hexagonal Re(10$\bar{1}$0) on a tetragonal InGaP$_2$(001) [zincblende (100)] substrate by r2SCAN+rVV10 → shortest interfacial contact distance 2.34 Å, interfacial dipole energy 0.51 eV